Computed values

## rhombohedral Y₃ThN₃F₂ (space group R3m)
r2SCAN meta-GGA results
volume: 14.8 Å³ per atom

## triclinic Sr₇Bi₂Sn₂₃O₃₂ (space group P1)
r2SCAN meta-GGA results
volume: 18.8 Å³ per atom